First-principles data

When an O atom (of a hydroxyl; neighbours In at 2.22 Å (which has 6 O), In at 2.29 Å (6 O), In at 2.36 Å (7 O); H at 0.971 Å; 0.97 Å from the defect) at interstitial H (charge +1; as a hydroxyl; nearest metals In at 2.7 Å, Ga at 2.7 Å, In at 2.8 Å, In at 2.8 Å and Ga at 3.2 Å) in amorphous mixed oxide of indium, gallium and zinc in the atomic proportions 4:2:3 (spectral broadening 1 eV, measured ZnO peak used as the energy calibration standard) is calculated with LAK with a full core hole on r2SCAN geometries (remark: not checked against measurements; a learned potential made the glass), the maximum cross-section σ_max of the 1st of 2 O K-edge absorption peaks is 1.79 Mb and the O K-edge absorption cross section at the 2nd of 2 peaks is 0.83 Mb. When an O atom (bonded to 1 In, 1 Ga and 1 Zn; 3.58 Å from the defect) at an O vacancy (charge 0; the missing O was bonded to 1 In, 1 Ga and 1 Zn; nearest metals In at 1.7 Å, Zn at 2.0 Å, Ga at 2.1 Å, Zn at 2.8 Å and Ga at 3.1 Å) in amorphous InGaZnO4 generated with a cooling rate of 3 K/ps is calculated with HSE06 on r2SCAN geometries (remark: such values missed their lab check; a learned potential made the glass; it may ionize in a larger cell), the ¹⁷O quadrupole coupling C_Q (eQV_zz/h) is 5.11 MHz.